TcPoF6 (space group C2/m) | r2SCAN+rVV10 shifted to the HSE06 gap | refractive index at 589 nm (at 31° from a) 1.85 | refractive index at 589 nm (at 11° from c) 2.25 | refractive index at 589 nm (along b) 2.41